formula & symmetry & case & lab value & theory & remark & result \\
\hline
Fe13Ge3 & Pm-3m & Ir substituting for Fe (site 2 of 4), 1 in 26 & - & BEEF-vdW & doubtful: it includes the strain energy of another functional's geometry & energy of substitution 0.11 eV \\
mercury(II) telluride (HgTe) & P4_2/mnm, #136 & - & HgTe (F-43m): formation enthalpy -7.6 kcal/mol (298 K) & WC & doubtful: it includes the strain energy of another functional's geometry & ΔHf -0.08 eV atom⁻¹ \\
calcium zirconium trioxide (CaZrO3) & R-3, #148 & (10-11) facet, 9.2 Å slab & - & HSE12s & - & ionization potential (IP) 6.35 eV \\
1T-PdSe2 & P-3m1 & - & - & HSE06+D3(BJ) & - & near-Fermi-level density of states (DOS, window half-width ≈ 0.4 eV) 0.291 states/eV per atom \\
FeGe3 & P-1 & neutral Ge vacancy (site 2 of 3), 32-atom cell, Fe-rich & - & BEEF-vdW & doubtful: it includes the strain energy of another functional's geometry & formation enthalpy 0.66 eV \\
chalcopyrite CdSnP2 & I-42d & - & - & PET-MAD-S 1.6 (machine-learned potential) & - & B0 61 GPa \\
RuTaZr & - & (110) surface slab, approximately 11 Å thick, with Rh on the outermost Ru sites & - & DFT-HSE06 & - & theoretical band gap 0.00 eV \\
Mo7V2 & P-3m1, #164 & neutral Mo_{V}, supercell of 36 atoms, under molybdenum-rich conditions & - & PET-OMat-S (machine-learned potential) & - & formation enthalpy -0.05 eV \\